Simulation summary

hydroxylated (001)-oriented monoclinic HfO2 surface with 7.6 × 10¹⁴ bridging OH/cm², band of the bend of OH bonded to two Hf (mixed with the skeletal bend at OH bonded to two Hf; antisymmetric Hf-O stretch of OH bonded to two Hf; the 5th highest in wavenumber of 5 such; one mode per cell) at the reacting site after the step O-H* + HfCl4 → O-HfCl3* + HCl, 1.1 nm² cell | r²SCAN+rVV10 (remark: the product may have lower forms; less sure, as it couples to atoms that were held) | share of the named motion in the band: 24 %
α-cristobalite SiO2(101) with 4.9 Si-CH3 per nm², band of the rock of CH3 bonded to Si (mixed with the motion of the slab's own bonds; 16 modes per cell), 1.6 nm² cell | r²SCAN+rVV10 (remark: less sure, as it couples to atoms that were held) | share of the named motion in the band: 69 %